DFT results

Task: estimate the DFT (r2SCAN) result for the coincidence interface of Al(111) with Al2-terminated α-Al2O3(0001) (matched at 3:1 surface cells, rotated by 30°, Al2O3 strained by 2.8% and 2.8%) (remark: an idealized interface; the interface's composition is only metastable).
Answer: shortest Al-Al distance across the interface 2.65 Å and shortest Al-O distance across the interface 3.69 Å